DFT results

crystal; symmetry; case; functional; result
K2Li2SeTe; P4mm; neutral missing selenium atom, 48-atom cell, from the pure elements; HSE06 hybrid DFT; defect formation energy 4.70 eV
Nb3Ga2C; P4_132; (001) face, 3.5 Å film; r2SCAN meta-GGA; work function 3.83 eV